Computed values

SnSiO4 in P2, +1.5% uniaxial strain along [100] by PBEsol (remark: doubtful) -> directionally averaged hole effective mass (harmonic mean) 5.567 m₀
CuAlTi2O6 in R3, -2.25% biaxial strain in the (0001) plane by PBEsol (remark: doubtful) -> directionally averaged hole effective mass (harmonic mean) 3.351 m₀
ScY$_{2}$InO$_{6}$ in R3 by PBEsol (remark: doubtful) -> directionally averaged hole effective mass (harmonic mean) 2.357 m₀
PbGeSi$_{2}$O$_{8}$ in C2 by PBE (remark: doubtful) -> directionally averaged hole effective mass (harmonic mean) 4.342 m₀
Mg3Zn2O5 in I4/mmm by PBE+D3(BJ) -> directionally averaged hole effective mass (harmonic mean) 0.855 m₀
PbZn$_{4}$S$_{5}$ in R3m by PBE -> directionally averaged hole effective mass (harmonic mean) 0.563 m₀
cubic SrSnO$_{3}$, under an applied pressure of 2.5 GPa by r2SCAN (remark: doubtful) -> directionally averaged hole effective mass (harmonic mean) 1.018 m₀
Cs4BiTaCl12 in R-3m by r2SCAN+D3(BJ)-ATM -> directionally averaged hole effective mass (harmonic mean) 2.671 m₀